First-principles data

Q: What does PBEsol give for stannite Cu2CdSnTe4 (+2.4% equibiaxial strain in (001))?
A: The energy difference ΔE with respect to the unstrained lattice is 5.576 meV per atom and the half-trace of the in-plane stress tensor (compression negative) is 1.264 GPa.

Task: estimate the LDA result for tetragonal InAlBi2 (space group P-4m2) (+0.8% equibiaxial strain in (001)).
Answer: energy difference ΔE with respect to the unstrained lattice 0.770 meV per atom and half-trace of the in-plane stress tensor (compression negative) 0.445 GPa

Task: estimate the PBEsol result for tetragonal Pb2NbTiO6 (space group P4/mmm) (+2.4% equibiaxial strain in (110)).
Answer: energy difference ΔE with respect to the unstrained lattice 12.36 meV per atom and half-trace of the in-plane stress tensor (compression negative) 6.522 GPa

Task: estimate the PBEsol result for fergusonite lanthanum niobate (+1% equibiaxial strain in (010)).
Answer: energy difference ΔE with respect to the unstrained lattice 2.141 meV per atom and half-trace of the in-plane stress tensor (compression negative) 2.592 GPa

Task: estimate the PBE result for tetragonal KLiSe (space group P4/nmm) (-0.8% axial strain in the [100] direction).
Answer: energy difference ΔE with respect to the unstrained lattice 0.134 meV per atom and stress along the uniaxial loading direction (positive for tension) -0.335 GPa

Task: estimate the PBE result for a freestanding sheet of molybdenum disulphide (-0.8% in-plane uniaxial strain perpendicular to the shortest lattice vector).
Answer: energy difference ΔE with respect to the unstrained lattice 0.835 meV per atom and uniaxial stress (tension positive) -1.010 N/m

Q: What does MEAM (force field) give for C36 TiCo2 (space group P63/mmc) (+2% axial strain along [0001] at fixed cross-section)?
A: The energy difference ΔE with respect to the unstrained lattice is 4.533 meV per atom and the stress along the uniaxial loading direction (positive for tension) is 5.873 GPa.

Q: What does PBEsol give for rhombohedral Na2HCl (space group R-3m) (+3% biaxial (0001) strain at constant perpendicular cell length)?
A: The energy difference ΔE with respect to the unstrained lattice is 5.124 meV per atom and the half-trace of the in-plane stress tensor (compression negative) is 1.499 GPa.

Task: estimate the Stillinger-Weber (force field) result for a freestanding sheet of Mo2S3Se (biaxial strain ε∥ = +2.4%).
Answer: energy difference ΔE with respect to the unstrained lattice 12.67 meV per atom and mean normal membrane stress (tension positive) 2.739 N/m

Task: estimate the PBEsol result for tetragonal Fe2CoNi (space group P4mm) (+1.5% axial strain along [100] at fixed cross-section) (remark: doubtful).
Answer: energy difference ΔE with respect to the unstrained lattice 1.845 meV per atom

Q: What does PET-MAD-S 1.6 (machine-learned potential) give for tetragonal In2GaAlP4 (space group I-4) (+1% equibiaxial strain in (100))?
A: The energy difference ΔE with respect to the unstrained lattice is 1.574 meV per atom and the half-trace of the in-plane stress tensor (compression negative) is 1.037 GPa.

Task: estimate the r2SCAN result for Nb2AsP (space group Pc) (-1.5% uniaxial strain along [100], other dimensions held).
Answer: energy difference ΔE with respect to the unstrained lattice 5.228 meV per atom and stress along the uniaxial loading direction (positive for tension) -6.498 GPa

Q: What does SevenNet-l3i5 (machine-learned potential) give for orthorhombic ZrTaC2 (space group Pmm2) (-1.5% equibiaxial strain in (001))?
A: The energy difference ΔE with respect to the unstrained lattice is 9.187 meV per atom and the half-trace of the in-plane stress tensor (compression negative) is -8.250 GPa.

Task: estimate the MACE-MPA-0 (machine-learned potential) result for a sheet of Sb2SSeTe (+3% biaxial strain in its plane).
Answer: energy difference ΔE with respect to the unstrained lattice 10.69 meV per atom and mean normal membrane stress (tension positive) 1.834 N/m

Task: estimate the PET-OMAD-S (machine-learned potential) result for trigonal NiCuAl3 (space group P3m1) ([1-100]–[0001] shear strain: +2.4%).
Answer: energy difference ΔE with respect to the unstrained lattice 1.894 meV per atom and τ 1.782 GPa

Q: What does GFN1-xTB (tight binding) give for monoclinic Al2PAs (space group Pm) (+1.6% axial strain in the [010] direction)?
A: The energy difference ΔE with respect to the unstrained lattice is 1.480 meV per atom and the stress along the uniaxial loading direction (positive for tension) is 1.361 GPa.

Q: What does PBE+D3 give for trigonal InGa3Te4 (space group P3m1) (+1.5% axial strain in the [1-100] direction)?
A: The energy difference ΔE with respect to the unstrained lattice is 1.239 meV per atom and the stress along the uniaxial loading direction (positive for tension) is 0.827 GPa.

Q: What does PET-OMAD-S (machine-learned potential) give for hexagonal hafnium silicate (space group P-6m2) (-4.5% equibiaxial strain in (0001))?
A: The energy difference ΔE with respect to the unstrained lattice is 37.35 meV per atom and the half-trace of the in-plane stress tensor (compression negative) is -5.667 GPa.

Task: estimate the PBE result for hexagonal Cd2InGaO5 (space group P63/mmc) (+0.8% equibiaxial strain in (10-10)).
Answer: energy difference ΔE with respect to the unstrained lattice 0.815 meV per atom and half-trace of the in-plane stress tensor (compression negative) 1.264 GPa

Task: estimate the rSCAN result for cubic HfFeSe (space group F-43m) (+2.4% axial strain in the [111] direction) (remark: doubtful: it includes the strain energy of another functional's geometry).
Answer: energy difference ΔE with respect to the unstrained lattice 2.142 meV per atom

Task: estimate the PET-OMAD-S (machine-learned potential) result for monoclinic CuZr (space group Cm) (+2% equibiaxial strain in (010)).
Answer: energy difference ΔE with respect to the unstrained lattice 5.349 meV per atom and half-trace of the in-plane stress tensor (compression negative) 2.489 GPa

Q: What does LDA give for monoclinic Bi7As3 (space group Cm) (-3% biaxial (010) strain at constant perpendicular cell length)?
A: The energy difference ΔE with respect to the unstrained lattice is 18.37 meV per atom and the half-trace of the in-plane stress tensor (compression negative) is -3.529 GPa.

Q: What does PET-OMat-S (machine-learned potential) give for double perovskite strontium gallium tantalate (space group Fm-3m) (+3% biaxial (110) strain at constant perpendicular cell length)?
A: The energy difference ΔE with respect to the unstrained lattice is 24.96 meV per atom and the half-trace of the in-plane stress tensor (compression negative) is 9.731 GPa.

Q: What does SevenNet-l3i5 (machine-learned potential) give for B2 MnAu (space group Pm-3m) (-3% equibiaxial strain in (111))?
A: The energy difference ΔE with respect to the unstrained lattice is 16.57 meV per atom and the half-trace of the in-plane stress tensor (compression negative) is -5.131 GPa.